With r2SCAN+rVV10, we obtain for the reaction O-GaMe2* + NH3 → O-GaMe(NH2)* + CH4 (co-reactant's ligand exchange; following O-H* + GaMe3 → O-GaMe2* + CH4; the grafted Ga is bonded to one O and one OH of the surface) on α-cristobalite SiO2(101) with 4.9 single silanols per nm² (1.63 nm² cell) (remark: this method missed its lab check on barriers) an activation energy from the adsorbed state of 1.27 eV, a relative energy of the transition state (zero = separated reactants) of 0.25 eV and an activation energy of the reverse reaction starting from the adsorbed products of 0.75 eV.
With RPBE//r2SCAN+rVV10, we obtain for the etch step (*Si)(*SiH)2SiH + HF(g) + NH3(g) → (*Si)(*SiH)2SiF + H2(g) + NH3(g) (HF replacing H, with NH3 as the proton's relay) on Si(110), with one H on each top Si atom (1.25 nm² cell) (remark: r2SCAN+rVV10 missed its lab check on barriers) an activation energy from the adsorbed state of 1.15 eV, a transition state energy E_TS referenced to the free reactants of 0.70 eV and a reverse barrier height measured from the adsorbed product state of 1.43 eV.
With rev-vdW-DF2//r2SCAN+rVV10, we obtain for the reaction N-AlMe2* + NH3 + NH3 → N-AlMe(NH2)* + CH4 + NH3 (co-reactant's ligand exchange; following N-H* + AlMe3 → N-AlMe2* + CH4; the grafted Al is bonded to one N and two NH2 of the surface) on β-Si3N4(0001) with 6.0 NH2 and 6.0 NH per nm² (1.50 nm² cell) (remark: r2SCAN+rVV10 missed its lab check on barriers) an activation energy from the adsorbed state of 1.38 eV and a relative energy of the transition state (zero = separated reactants) of 0.67 eV.